When CoCu (Pmmn) is calculated with PET-OMat-S (machine-learned potential), the Hill shear modulus is 67.75 GPa, the Hill-averaged Young's modulus is 178.9 GPa, the Voigt-Reuss-Hill Poisson ratio ν_VRH is 0.320, the polycrystalline longitudinal elastic wave velocity vl is 5.345 km/s, the vt (polycrystal) is 2.748 km/s and the θD^el is 407.9 K.

When monoclinic Ni2CoIrSi8 (P2/m, #10) is calculated with PBE, the ⟨d⟩ from the Ir site to its 8 NNs is 2.441 Å.

When GeCuPF (P4/mmm) is calculated with PET-MAD-S 1.6 (machine-learned potential), the bulk modulus B0 is 89 GPa.

We ran PBEsol on C5SnN8 (I-4) and found that its a is 6.629 Å, its lattice parameter c is 5.564 Å, its volumetric mass density is 3.950 g/cm3, its mean nearest-neighbor separation is 1.389 Å, its minimum distance from Sn to its nearest neighbors is 2.061 Å and its longest Sn–neighbour distance in the first coordination sphere is 2.061 Å.

When Ga2PN (P-4m2) (P222 order) is calculated with SCAN (remark: doubtful: it includes the strain energy of another functional's geometry), the E − E(P-4m2 ordering) is -0.064 meV per atom.

When Mg3S2Te (P3m1) is calculated with LDA, the average electron effective mass is 0.23 m_0.

We ran revTPSS on rhombohedral NiCoHf2Si2 (R3m, #160) (uniaxial strain ∥ [0001]: +1%) and found that its calculated VBM–CBM gap is 0.00 eV.

We ran r2SCAN on monoclinic SiGe (C2/c, #15) (P = 2 GPa) and found that its a is 7.786 Å, its b-axis length is 7.786 Å, its lattice parameter c is 6.740 Å, its volumetric mass density is 4.009 g/cm3, its mean nearest-neighbor separation is 2.361 Å and its minimum distance from Si to its nearest neighbors is 2.338 Å.